{"compound": "α-cristobalite SiO2(101) surface with 4.9 single silanol groups per nm²", "system": "band of the Si-O stretch of O bonded to Hf and Si (mixed with the bend of OH bonded to Hf and Si; one mode per cell) at the reacting site after the step O-HfCl3* + N2H4 → O-HfCl2(NHNH2)* + HCl (earlier: HfCl4 binds at O-H and loses Cl as HCl), slab model with a cell area of 1.6 nm²", "method": "rev-vdW-DF2", "remark": "not checked against measurements; the product may have lower forms", "IR intensity per cell with the field normal to the surface [km/mol]": 170}